Task: estimate the LAK with a full core hole on r²SCAN geometries result for an O atom (neighbours Zn at 1.82 Å (which has 4 O), Zn at 1.91 Å (4 O), In at 2.14 Å (6 O)) in In-Ga-Zn oxide (amorphous, 1:1:2 metal atomic ratio) (non-defective cell, melt-quench realization 8, spectrum broadened by 1 eV, photon energies calibrated using the experimental ZnO peak) (remark: such values missed their lab check; a learned potential made the glass).
Answer: 5th peak energy in O K-XANES (of 6 peaks) 544.5 eV and 6th peak energy in O K-XANES (of 6 peaks) 547.2 eV

Q: What does r²SCAN with half a core hole give for an O atom (neighbours Ga at 1.80 Å (which has 4 O), Zn at 2.02 Å (5 O), In at 2.05 Å (5 O)) in In-Ga-Zn oxide (amorphous, 4:2:3 metal atomic ratio) (non-defective cell, melt-quench realization 5, spectrum broadened by 1 eV, photon energies calibrated using the experimental ZnO peak) (remark: such values missed their lab check; a learned potential made the glass)?
A: The 5th peak energy in O K-XANES (of 5 peaks) is 547.2 eV.

Task: estimate the LAK with a full core hole on r²SCAN geometries result for an O atom (neighbours Ga at 1.81 Å (which has 4 O), Ga at 1.83 Å (4 O), Zn at 2.04 Å (4 O); 2.28 Å from the defect) at an O vacancy (charge +2; the missing O was bonded to 1 Ga and 3 Zn; nearest metals Zn at 2.0 Å, Zn at 2.3 Å, Zn at 2.5 Å, Ga at 3.2 Å and Ga at 3.2 Å) in amorphous Ga-Zn oxide (Ga:Zn = 1:1) (1 eV broadening, energy scale calibrated to ZnO's measured peak) (remark: such values missed their lab check; a learned potential made the glass; includes a lasting rearrangement of the glass).
Answer: 5th peak energy in O K-XANES (of 5 peaks) 545.1 eV

Q: What does LAK with a full core hole on r²SCAN geometries give for an O atom (neighbours Zn at 1.99 Å (which has 4 O), Zn at 2.09 Å (4 O), In at 2.10 Å (5 O), In at 2.25 Å (6 O); 1.68 Å from the defect) at an O vacancy (charge +2; the missing O was bonded to 2 In and 2 Zn; nearest metals Zn at 1.9 Å, In at 1.9 Å, Zn at 2.0 Å, In at 2.5 Å and Zn at 3.0 Å) in amorphous In-Zn-O with In:Zn = 1:2 (1 eV line broadening, absolute energy scale set by the measured peak of ZnO) (remark: such values missed their lab check; a learned potential made the glass)?
A: The 5th peak energy in O K-XANES (of 5 peaks) is 546.4 eV.